DFT results

When tetragonal SrAgLiSi2 in I-4m2, tetragonal (on the lattice of SrAgCuSi2) is calculated with r2SCAN, the mean NN distance is 2.585 Å and the mean bond length between the Li site and its 4 nearest neighbours is 2.568 Å.
When cubic RuIr7 in Fm-3m, cubic is calculated with HSE06, the DOS within ~0.2 eV of EF is 0.734 states/eV per atom.
When orthorhombic V2Mn3Al in Cmmm, orthorhombic (+1.6% uniaxial strain along [100]) is calculated with r2SCAN (remark: doubtful), the magnetic moment per atom is 0.68 μ_B/atom.
When trigonal InSnSb in P3m1, trigonal (+0.75% uniaxial strain along [0001]) is calculated with SevenNet-0 (machine-learned potential) (remark: without LO-TO splitting), the highest phonon wavenumber at q = 0 (without LO–TO splitting) is 103 1/cm.
We ran r2SCAN+SOC on trigonal LaMgAg2In2 in P-3m1, trigonal (on the lattice of SrMgAg2In2) and found that its DOS within ~0.2 eV of EF is 0.566 states/eV per atom.
When tetragonal MgCu2SiSe4 in I-42m, tetragonal is calculated with PBEsol, the heat of formation is -0.52 eV/atom.
When rhombohedral Mo2TiS3Se3 in R3, rhombohedral (on the lattice of Zr2TiS3Se3) is calculated with r2SCAN+rVV10, the minimum optical phonon frequency ω_min at the Γ point (imaginary modes negative) is -40.83 1/cm.
When monoclinic SrAu2Ga in C2/m, monoclinic (on the lattice of SrCu2Ga) is calculated with HISS, the DOS within ~0.2 eV of EF is 0.365 states/eV per atom and the Fermi velocity averaged over the Fermi surface is 9.001 10⁵ m/s.
When monoclinic HfTaSe4 in C2/m, monoclinic is calculated with HSE06+D3(BJ), the DOS within ~0.4 eV of EF is 0.267 states/eV per atom.
We ran r2SCAN on monoclinic Ba4Sb3AsO14 in C2/m, monoclinic and found that its heat of formation is -2.17 eV/atom.
When LaGaSi in I41md is calculated with PET-OMAD-S (machine-learned potential), the heat of formation is -0.67 eV/atom.
We ran HSEsol on tetragonal PbCdSe2 in P4/nmm, tetragonal and found that its volume is 25.5 Å³/atom.